Computed values

underdense amorphous InGaZnO₄ of density 5.24 g/cm³, O atom (bonded to 2 Ga and 1 Zn at 1.81 to 2.12 Å), quenched sample no. 6, free of defects; r2SCAN (remark: such values missed their lab check; a learned potential made the glass); ¹⁷O C_Q 5.55 MHz; asymmetry parameter of the nuclear quadrupole interaction 0.15